DFT results

Q: What does r2SCAN+SOC give for a Cu-on-Zn substitution (CuZn) in ZnAu2Pt [P4mm, No. 99] (substituted fraction x = 1/8)?
A: The electronic DOS in a window of about ±0.4 eV centered on the Fermi energy is 0.295 states/eV per atom.

Task: estimate the PBEsol result for a Bi-on-Ge substitution (BiGe) (next to 4 Ge, 1 Nb, 5 Si and 4 Ti) in NbTi3Ge5Si3 [P2, No. 3] (substituted fraction x = 1/15).
Answer: electronic DOS in a window of about ±0.4 eV centered on the Fermi energy 0.328 states/eV per atom

Q: What does HSE06 give for a freestanding sheet of BiSb2GaSe6 (remark: doubtful)?
A: The IP is 5.7 eV.

Task: estimate the r2SCAN result for an Au-on-Zn substitution (AuZn) in ZnPdHf2Ge2 [Pmc21, No. 26] (substituted fraction x = 1/4).
Answer: energy of substitution -0.2 eV